VMoO2 (space group R-3m)
functional: DFT (r2SCAN)
remark: without LO-TO splitting
highest-frequency Γ mode without LO–TO splitting: 622 cm⁻¹

Ga3AlAs3N (space group Pmm2), keeping the Ga3AlP3N lattice
functional: PET-OMat-S (machine-learned potential)
remark: without LO-TO splitting
highest-frequency Γ mode without LO–TO splitting: 523 cm⁻¹

In3AlN3Sb (space group Cm)
functional: hybrid DFT (HSE06)
remark: doubtful
calculated bandgap energy: 0.2 eV

Ti3Nb3Pt2 (space group Pmm2)
functional: DFT-PBEsol
room-temperature resistivity: 27 micro-ohm cm

AsF4 (space group P1)
functional: evGW0@r²SCAN
calculated direct band gap: 9.542 eV

TaZrCN (space group P63mc)
functional: hybrid DFT (HSE06)
lowest zone-centre optic mode frequency (negative when imaginary): 76.16 cm⁻¹

BaLa2Se3 (space group P-3m1), +3.6% shear strain between [11-20] and [0001]
functional: DFT (r2SCAN)
remark: without LO-TO splitting
highest-frequency Γ mode without LO–TO splitting: 187 cm⁻¹

ordered GaP0.5As0.25Sb0.25 (space group P3m1), -1% [1-100] uniaxial strain
functional: SG4
lowest zone-centre optic mode frequency (negative when imaginary): 38.00 cm⁻¹

AuVO3 (space group R-3)
functional: MACE-MPA-0 (machine-learned potential)
highest Gamma-point phonon wavenumber of the calculated cell: 701.1 cm⁻¹

ordered Cd0.2Zn0.8S0.2Se0.8 (space group I-4m2)
functional: DFT-PBEsol
remark: without LO-TO splitting
highest-frequency Γ mode without LO–TO splitting: 292 cm⁻¹

ordered Cd0.75Zn0.25Se0.75Te0.25 (space group Pm)
functional: LC-ωPBE
calculated bandgap energy: 6.2 eV

Ta3V2N5 (space group P-6m2)
functional: DFT (r2SCAN)
DOS within ~0.2 eV of EF: 0.081 states/eV per atom

Ca2P2O7 (space group C2/m)
functional: hybrid DFT (HSE06)
formation energy: -2.9 eV per atom
observed: Ca2P2O7 (phase not stated): formation enthalpy = -3336.7 kJ/mol (298 K)

YMn2Ga2C (space group P4/mmm)
functional: HISS
atomic volume: 16 Å³/atom

ordered Mg0.5Cd0.5Se0.75Te0.25 (space group Cm)
functional: DFT-PBEsol
remark: without LO-TO splitting
highest-frequency Γ mode without LO–TO splitting: 248 cm⁻¹

TaSn (space group I4/mmm)
functional: DFT (r2SCAN)
DOS within ~0.4 eV of EF: 0.654 states/eV per atom
highest Gamma-point phonon wavenumber of the calculated cell: 191.7 cm⁻¹

NaMgCuF6 (space group P312)
functional: DFT-PBEsol
remark: without LO-TO splitting
highest-frequency Γ mode without LO–TO splitting: 475 cm⁻¹

CaPdAl (space group P4/nmm)
functional: DFT-PBEsol
room-temperature resistivity: 13 micro-ohm cm

Co2Al3 (space group P-3m1)
functional: SevenNet-l3i5 (machine-learned potential)
remark: without LO-TO splitting
highest-frequency Γ mode without LO–TO splitting: 364 cm⁻¹

CaScCuTe3 (space group Cmcm)
functional: DFT (r2SCAN)
electron effective mass m*: 0.69 m_e

Na2PbGeCl6 (space group R3)
functional: DFT-PBEsol
lowest zone-centre optic mode frequency (negative when imaginary): 56.08 cm⁻¹
average high-frequency dielectric constant: 3.904
zero-frequency electronic refractive index (directional average): 1.976

ordered Al0.5In0.5N (space group P-4m2)
functional: DFT (r2SCAN)
highest Gamma-point phonon wavenumber of the calculated cell: 661.9 cm⁻¹
mixing enthalpy with respect to F-43m AlN and F-43m InN: 62.31 meV per atom

CoPd2Al3 (space group P-3m1)
functional: DFT (r2SCAN)
density: 7.340 g/cm^3
mean NN distance: 2.530 Å
a: 4.214 Å
lattice parameter c: 5.189 Å
mean separation ⟨d⟩ between palladium and its 8 closest neighbors: 2.593 Å
mean separation ⟨d⟩ between cobalt and its 8 closest neighbors: 2.570 Å

ZnAl2SiP4 (space group I-42m)
functional: DFT (r2SCAN)
remark: without LO-TO splitting
highest-frequency Γ mode without LO–TO splitting: 477 cm⁻¹